Compound; System; Functional; Remark; Result
am-InGaZnO4 with a surface OH concentration of 6.9 per nm²; "Cl atom (bonded to Ta; Cl-Ta 2.35 Å) of intact adsorbed TaCl5, coverage 0.86 × 10¹⁴ cm⁻²"; r²SCAN on r²SCAN+rVV10 geometries; "one small patch, and a learned potential made the glass; the surface is metastable, as it has a lower form; at best metastable, as a reacted form is lower; a bond of the surface opens"; "net Bader charge of the chlorine atom in the ground state -0.57 e; q_Bader(Cl) with the core hole (hole charge included) 0.09 e; increase in the adsorbate's Bader electron population with the core hole (an overestimate of the charge transfer) 0.27"
O-precovered Ru(0001) (0.25 ML, hcp sites, 2×2); "Cl atom (bonded to Zr, and to Ru of the surface; one of 2 alike) of intact adsorbed ZrCl4, coverage 0.99 × 10¹⁴ cm⁻²"; r²SCAN on r²SCAN+rVV10 geometries; -; "net Bader charge of the chlorine atom in the ground state -0.59 e; q_Bader(Cl) with the core hole (hole charge included) -0.02 e; increase in the adsorbate's Bader electron population with the core hole (an overestimate of the charge transfer) 0.56"
Ir(111), with a quarter layer of O in fcc hollows (2×2); Cl atom (bonded to Ir of the surface) of reacted Si2Cl6 (split into Cl2Si (on Ir and O), Cl3OSi (with O from the slab, on Ir) and Cl (on Ir)), coverage 0.98 per nm²; r²SCAN on r²SCAN+rVV10 geometries; other products may be lower; "net Bader charge of the chlorine atom in the ground state -0.41 e; q_Bader(Cl) with the core hole (hole charge included) 0.05 e; increase in the adsorbate's Bader electron population with the core hole (an overestimate of the charge transfer) 0.64"
uncovered (110) face of molybdenum; Cl atom (bonded to Si) of intact adsorbed Si(nPr)Cl3, coverage 0.89 × 10¹⁴ cm⁻²; r²SCAN on r²SCAN+rVV10 geometries; "at best metastable, as a reacted form is lower; the hole is probably overscreened in this small cell; a charge-transfer final state, so the main line may lie higher"; "q_Bader(Cl) with the core hole (hole charge included) -0.10 e; increase in the adsorbate's Bader electron population with the core hole (an overestimate of the charge transfer) 0.67"